First-principles data

## tetragonal lead titanium oxide, substitutional Br on the O site, on the 1b site with 1 Ti neighbours at a mean 1.76 Å
DD-RSH-CAM results
remark: a further charge may be stable; this method missed its lab check
q_max (stable charge states): 1 e
lowest stable charge state: 0.00 e

## HfSiO4 (space group I41/amd), Gd on Si's site
HSE06 results
remark: the carriers may be the host's own; a charge may not be stable; not checked against measurements
q_max (stable charge states): 3 e

## ordered Ga0.75Al0.25P (space group P-43m, No. 215), substitutional Ru on the Ga site, an ordered alloy
r²SCAN with HSE06 band edges results
q_max (stable charge states): 1 e

## ordered Mg0.25Zn0.75Se (space group P-43m, No. 215), substitutional vanadium on the Zn site, an ordered alloy
DD-RSH-CAM results
remark: this method missed its lab check
q_max (stable charge states): 1 e
lowest stable charge state: 0.00 e